Calculated properties

Compound; Space group; Case; Functional; Remark; Result
dissociation of adsorbed CH3C(CH)N into CH2C(CH)N* and H* on Si-terminated CoSi2(111); -; -; optB88-vdW//rev-vdW-DF2; not checked against measurements; surface reaction energy ΔE, each adsorbate in its own cell 0.44 eV
dissociation of adsorbed SiH2N(CH3)2 into adsorbed N(CH3)2 and SiH2 on Si-terminated ZrSi2(021) (lattice parameters c < a < b); -; -; RPBE//rev-vdW-DF2; -; barrier height from the adsorbed reactant to the transition state 0.75 eV
gaseous ZrEt; -; name: ethylzirconium; ωB97M-V//ωB97X-D3(BJ); a ground state's spin is unsure; "change in cation energy upon geometry optimization from the neutral structure (cation rearranges) -0.34 eV; energy of the relaxed anion relative to the anion at the neutral geometry -0.07 eV"
asymmetric Σ75 (3 -4 0)/(2 -11 10) coincidence site lattice boundary of 52.2° misorientation in CsCl-type RuAl with Ru substituted for Al; -; lowest-energy candidate structure, antisites per unit area: 3.0 nm⁻²; PBEsol + Landauer transport; "the same calculation in r2SCAN missed its lab check on pure metals' clean boundaries; includes any change in the boundary's own structure; without spin, though a magnetic state lies lower"; added area-specific resistance vs. the undoped boundary 0.211 fΩ m²
magnesium- and hafnium-codoped wurtzite AlN, with 8.33% and 8.33% of cation sites occupied, respectively; -; (0001) growth plane, -1% biaxial strain, disorder represented by a single quasi-random Al40Mg4Hf4N48 supercell; HSE06 on r2SCAN+rVV10 geometries; this method missed its lab check; calculated Eg (counting any defect levels) 3.97 eV
4H-carborundum; -; nearest-neighbor O(i)–F(i) pair, 4H polytype, charge +1, on the C site with 4 Si at 1.88 to 1.90 Å, atom: C with 1 O at 1.40 Å, 1 F at 1.46 Å and 2 Si at 1.87 Å, 1.4 Å from the defect; PBEsol ΔSCF on r2SCAN geometries; such values missed their lab check; "C 1s XPS chemical shift vs. the equivalent site in the defect-free crystal 4.59 eV; C 1s binding energy minus its site-averaged value in the defect-free lattice 4.56 eV"
vacancy-compensated Ca-doped Pca2₁ ZrO2, Ca on 3.12% of cation sites and vacancies on 1.56% of O sites; -; (001)-oriented film at +2% epitaxial strain, biaxial, one Zr31CaO63 special quasirandom structure, uniform switching through the t-phase; r2SCAN+rVV10; the tetragonal structure is no minimum here, so the path may pass by others; "volume per cation at the transition state 35.08 Å3; calculated Eg (at the transition state) 4.23 eV"
diamond cubic Si; Fd-3m; S on Si's site next to interstitial O, charge +1, spin 1/2, about C1 symmetry, nucleus: Si with 4 Si at 2.35 to 2.36 Å, 5.75 Å from the atom with the most spin; DD-PBE0 on HSE06 geometries; the isotropic part lacks core polarization; "²⁹Si isotropic hyperfine coupling constant -27.3 MHz; ²⁹Si dipolar hyperfine coupling T (A∥ = a_iso + 2T) -1.78 MHz"
the reaction CHC(CF3)O* + O* → CC(CF3)O* + OH* on Ru(0001); -; -; rev-vdW-DF2; -; "breaking C-H bond distance at the TS 1.49 Å; TS H···O distance (bond formation) 1.28 Å; absolute value of the transition-state imaginary frequency, frozen slab 1658 cm-1; net Bader charge of the adsorbate at the transition state -1.62 e; ZPE difference between transition state and initial state -0.15 eV"
gas-phase reaction Al(CH3)2I → Al(CH2)I + CH4; -; -; rev-vdW-DF2//PBE0-D3(BJ); not checked against measurements; molar enthalpy of reaction at 298 K 257.4 kJ mol⁻¹
dissociative electron ionisation of an isolated CHBr2 molecule into CBr2⁺, atomic hydrogen and 2 outgoing electrons; -; -; CCSD(T)//ωB97X-D3(BJ); not checked against measurements; thermochemical onset at 0 K 12.51 eV
CH2CHCH adsorbed on Al/Ni-terminated NiAl(110); -; -; r2SCAN+rVV10//rev-vdW-DF2; the same calculation in rev-vdW-DF2 missed its lab check; formation energy with CH4(g) and H2(g) as reference states 3.58 eV
ZrSi2-type Ge2Lu; -; -; TASK; not checked against measurements; "G/A (ballistic) across (111) 0.644 ×10¹⁵ S/m²; orientation-averaged ballistic conductance per unit area 0.587 ×10¹⁵ S/m²"
clean W(110); -; "reaction HfCl4 → HfCl3* + Cl* at a full inhibitor layer of 1-hexyne (bound by BuCCH → C6H9* + ½ H2; 5.4 per nm²), 1.48 nm² supercell, gas pressure 10 Pa"; transition-state theory on r2SCAN+rVV10; "not checked against measurements; from a constrained structure, not a true saddle; other bonds change too; the inhibitors move aside, over an unknown barrier; the top may be a constrained point on the way into the layer; with estimated vibrations"; log10 kr (reverse reaction, kr in s⁻¹) at 250 °C 7.9
an isolated pair of neutral C and Mo atoms; -; lowest electronic state found, spin-unrestricted; scalar-relativistic r2SCAN; -; expectation value of S² at a separation of 1.5 Å 2.22
O at an interstitial site in amorphous In-Ga oxide (In:Ga = 1:2 at. ratio); -; relative to (1/2)O2 with EF at the CB minimum, site whose relaxed q = 0 state is a peroxy group, bonds in Å: first O to Ga 1.95 and In 2.20, second O to Ga 2.02 and In 2.17; HISS; "a learned potential made the glass; not checked against measurements, and a related check on crystals missed; one site in one model"; "E_f (q = 0) 0.29 eV; E_f (q = -2) -2.75 eV"
the reaction SiClI2* → SiI2* + Cl* on Si-terminated C54-TiSi2(111); -; -; rev-vdW-DF2; -; "breaking Cl-Si bond distance at the TS 2.74 Å; absolute value of the transition-state imaginary frequency, frozen slab 72 cm-1; net Bader charge of the adsorbate at the transition state -0.78 e; ZPE difference between transition state and initial state -0.01 eV"
O_i in a-InGaZnO4; -; at a site where it rests at charge 0 as a peroxide ion, with O bonded to Zn at 1.95 Å, Zn at 2.06 Å, and O bonded to Ga at 1.90 Å, In at 2.32 Å, Fermi level at the conduction band minimum, against ½O2; HSE; "a learned potential made the glass; not checked against measurements, and a related check on crystals missed; one site in one model"; "E_f (q = 0) 0.68 eV; E_f (q = -2) -0.79 eV"
excess Ru atom in non-crystalline Si2N2O; -; total charge 0, sample mean over the set of cells; DD-PBE0 on r2SCAN geometries; "not checked against measurements; a learned potential made the glass; the guest binds to a flaw of the glass in some cells"; activation barrier for moving 10 Å from the ground-state site 2.93 eV
an N vacancy near the interface of Si3N4 on the polar faces of GaN; -; 1.4 Å into the amorphous Si3N4 from interface 2, the N face, (000-1), of GaN against Si3N4, at a site bonded to 3 Si; r²SCAN; "one site in one model; a metastable level in HSE06; not converged with the cell's size; the same calculation in HSE06 missed its lab check"; trap energy ET − EV for the 0/-1 transition, with respect to the GaN valence band 1.63 eV
amorphous phase of In-Ga-Zn-O with 1:3:2 cation stoichiometry; -; "O atom (bonded to 1 Ga and 2 Zn; to 1 Ga and 3 Zn without the defect; 2.23 Å from the defect) at interstitial H (charge +1; as a hydroxyl; nearest metals Zn at 2.4 Å, Zn at 2.5 Å, In at 2.6 Å, Zn at 2.7 Å and Zn at 3.0 Å)"; r²SCAN; "such values missed their lab check; a learned potential made the glass"; "¹⁷O C_Q 2.64 MHz; electric field gradient asymmetry parameter 0.77"
gas-phase reaction CoCp2 + Si(OH)4 → Co(OSi(OH)3)Cp + CpH; -; "second reactant: a molecular model of a silanol, in a model with no Si-H; surface modeled: silica"; PBE0-D3(BJ)//ωB97X-D3(BJ); not checked against measurements; enthalpy change from reactants to products at 298 K 63.4 kJ mol⁻¹
wurtzite GaN alloyed with Sc at 8.33% of the cation sites; -; ε = +1% (biaxial), (0001) film, Ga44Sc4N48 SQS supercell, collective wurtzite-to-wurtzite inversion via the layered-hexagonal geometry; r2SCAN+rVV10; "this method missed its lab check; real films switch at far lower fields"; "intrinsic coercive field for forward switching, from the steepest slope of the energy path 36.9 MV/cm; intrinsic coercive field from max. dE/dP along the path, backward switching 37.0 MV/cm"
wurtzite gallium mononitride; P63mc, #186; Zn(i), q = +2, n_def = 1 × 10²⁰ cm⁻³, no scattering by free carriers; HSE06 (partly with r2SCAN force constants) + T-matrix and Boltzmann transport; "the same calculation in r2SCAN missed its lab check on dopants that give free carriers; the defect's scattering is probably a little low"; "κ_lat perpendicular to c at 300 K 103 W/mK; phonon thermal conductivity parallel to the c-axis at T = 300 K 96.2 W/mK"
α-Al2O3; R-3c; Sn on Al's site, charge -1, no free-carrier scattering, averaged over directions; HSE06 (partly with r2SCAN force constants) + T-matrix and Boltzmann transport; "the same calculation in r2SCAN missed its lab check on dopants that give free carriers; the defect's scattering is probably a little low; may not be converged in the phonon mesh"; "defect concentration for a 10% reduction in lattice thermal conductivity at 300 K 1.6e+19 per cm³; defect concentration for a 50% reduction in lattice thermal conductivity at 300 K 2.8e+20 per cm³"
ordered Hf0.5Zr0.5O2; Pc, #7; Ag(Hf), ordered phase of the alloy, minimum-energy defect configuration at each q; r²SCAN; not checked against measurements; "minimum eigenvalue of the elastic dipole tensor P(q = -3), electron chemical potential at the VBM (positive for a defect that expands the host) 10.0 eV; elastic dipole P_mid (intermediate eigenvalue, positive for outward expansion of the crystal), charge -3, EF = VBM 19.8 eV; most positive principal value of the elastic dipole tensor for charge state -3, Fermi level pinned at the VBM (positive for an expansive defect) 22.3 eV"
rutile TiO2 with 1 Si for Ti in 8 formula units; -; (110) film clamped to the lattice of MoO2, space group Cm; r2SCAN+rVV10; "not checked against measurements; for one orientation of the dopants"; "average Ti–ligand bond length 1.921 Å; length of the shortest bond to any titanium atom 1.791 Å; effective coordination number of Ti 5.4; maximum displacement of titanium atoms from their ideal sites 0.28 Å; average Si–ligand bond length 1.738 Å; length of the shortest bond to any silicon atom 1.697 Å"
CH3CHCH2* on Ir(111); -; -; rev-vdW-DF2; this method missed its lab check; "adsorption energy (negative values indicate binding) -1.36 eV; formation energy with CH4(g) and H2(g) as reference states 1.47 eV"
Bi adatom on Co(0001); -; -; RPBE; -; "closest Co separation at the diffusion saddle point (lowest-barrier hop) 2.58 Å; hTS of the easiest hop (zero at the clean surface's outermost atom) 2.18 Å; Bader charge at the saddle point for the most favorable hop 0.15 e; unsigned Hirshfeld spin moment of the adatom in the transition state for the easiest hop 0.14 μB"
4H-SiC with a nitrided SiO2 dielectric on its polar faces; -; "Si atom (bonded to 2 O at 1.56 to 1.61 Å, 1 H at 1.65 Å and 1 N at 1.66 Å; 3.0 Å from the defect's centre; 1.4 Å into the amorphous SiO2 from the interface at the Si face (0001) of 4H-SiC) at an O vacancy (charge +2; 2.0 Å into the amorphous SiO2 from the interface at the Si face (0001) of 4H-SiC) in a stack"; HSE06 ΔSCF; "atoms' shifts narrowly missed their lab check; one small model of the interface; atoms move off their sites; the frozen core made Si's shifts 12% too large in test molecules"; ΔBE (Si 2p, same atom, with defect minus without) 0.91 eV
hydrogenated amorphous silicon carbide (SiC:H) with 42% H (modelled as Si40C44H60); -; reaction Si-H + HF → Si-F + H2 of one molecule with one Si-H bond, at one 1.49 Å bond picked for a low transition state, with the attacked Si bonded to H at 1.49, C at 1.86, C at 1.90 and C at 1.92 Å, and the leaving H to 1 Si; transition-state theory on r2SCAN+rVV10; "not checked against measurements; the glass is a bond-switching model; may be several orders of magnitude too high; no tunnelling or back reaction"; "log10 of the reaction rate constant k in s⁻¹ at 25 °C, starting from the molecular precursor state beside the bond -6.6; decadic logarithm of the rate in s⁻¹, normalised per bond, with the dissolved molecules in equilibrium with 1 bar of gas at 25 °C -6.8"
BH + PH3 dissociation channel of the isolated BH(PH3) molecule; -; -; ωB97M-V//ωB97X-D3(BJ); not checked against measurements; D_0 0.72 eV